Calculated properties

Ag2Au in Immm | GGA-PBEsol | polycrystalline transverse sound velocity: 1.608 km/s | Θ_D (elastic): 211.5 K